With r2SCAN meta-GGA, we obtain for the cobalt scandium rhodium telluride CoSc₂RhTe₂ (space group P4̄m2) an elastic shear modulus of 62 GPa and a Young's modulus E of 158 GPa.
With r²SCAN+rVV10, we obtain for the Mg-Mo-Os compound MgMoOs₂ (space group Fm3̄m) an elastic shear modulus of 135 GPa and a Young's modulus E of 347 GPa.
With r2SCAN meta-GGA, we obtain for Gd₂SiB (space group Amm2) an elastic shear modulus of 72 GPa and a Young's modulus E of 171 GPa.
Calculations on the Tb-Ni-Al-Sn compound Tb₂Ni₆Al₉Sn (space group P6/mmm) with r2SCAN meta-GGA yield an elastic shear modulus of 81 GPa and a Young's modulus E of 201 GPa.